DFT results

Crystal & Space group & Functional & Result \\
\hline
yavapaiite (KFe(SO$_4$)$_2$) & - & r2SCAN+U & principal EFG component V$_{zz}$ at the S site -2.94 ×10²¹ V/m²; S quadrupolar asymmetry parameter η$_Q$ 0.20; S quadrupolar coupling magnitude 4.94 MHz; highest nuclear quadrupole resonance frequency of sulfur 2.48 MHz \\
BiSb2 & P-3m1 & r2SCAN+rVV10 & N(E$_F$) 0.089 per eV per atom \\
KAgCoCl$_5$ & C2/c, no. 15 & r2SCAN+U+rVV10 & formation energy from the elements -1.13 eV/atom \\
Er$_2$Co(SO$_4$)$_2$(TeO$_3$)$_2$ & P-1, no. 2 & r2SCAN+U & per-atom electron population of the occupied Te(5p) states 1.9; occupied Te 5p band centre relative to the VBM -4.42 eV; per-atom electron population of the occupied S(3p) states 1.2; occupied S 3p band centre relative to the VBM -7.19 eV; per-atom electron population of the occupied O(2p) states 4.9; occupied O 2p band centre relative to the VBM -3.44 eV \\
BiBr2Cl & C2/m & r2SCAN+rVV10 & electron effective mass along [010] 0.50 m_0; electron effective mass m$_e$* at 4° from a 0.70 m_0; m$_e$* (4° from c*) 4.6 m_0 \\
Na2FeTeO6 & R3 & r2SCAN+U & electron DOS effective mass 2.8 m_0; effective density of states in the conduction band at 300 K 1.2e+20 cm⁻³; energy difference from the first conduction band to the next with the same spin 3.69 eV; energy separation to the opposite-spin conduction band minimum 1.27 eV; hole mass 5.8 m_0; density of states effective mass of holes 6.4 m_0 \\
Sn$_2$SCl$_2$ & P2$_1$/m, no. 11 & r2SCAN+rVV10 & convex hull distance ΔE$_{hull}$ 80 meV/atom; cohesive energy 3.39 eV/atom; density 4.10 g cm⁻³; spin-orbit-corrected formation energy per atom -0.850 eV/atom \\
Ni$_2$CoSbO$_6$ & P1, no. 1 & r2SCAN+U & formation energy from the elements -1.34 eV/atom \\
LaMg$_2$ZnP$_3$ & P6$_3$/mmc, no. 194 & HSE06 hybrid DFT & calculated band-gap energy 1.10 eV \\
Sr$_2$CaBr$_6$ & P4$_2$/mnm, no. 136 & r2SCAN+rVV10 & principal EFG component V$_{zz}$ at the Sr site 1.64 ×10²¹ V/m²; Sr quadrupolar asymmetry parameter η$_Q$ 0.68; Sr quadrupolar coupling magnitude 12.1 MHz; highest nuclear quadrupole resonance frequency of strontium 1.94 MHz; principal EFG component V$_{zz}$ at the Ca site -0.57 ×10²¹ V/m²; Ca quadrupolar asymmetry parameter η$_Q$ 0.47 \\
TiPt$_3$Cu$_2$ & Cmmm, no. 65 & r2SCAN meta-GGA & ρλ along the worst axis 17.0 ×10⁻¹⁶ Ω m² \\
Zn$_5$Ga$_8$Al & I-4, no. 82 & r2SCAN meta-GGA & absorption cross section per unit volume of a small sphere in water from 400 to 700 nm 4.9 μm²/μm³; absorption cross section per unit volume of a small sphere in water from 700 to 1350 nm 1.5 μm²/μm³ \\